DFT results

bare TiN(100), diethyl sulfide adsorbed, 1.16 nm² cell; r2SCAN+rVV10; d_min(S_molecule–Ti_surface) 2.68 Å; sum of the Bader net atomic charges over the adsorbed molecule -0.03 e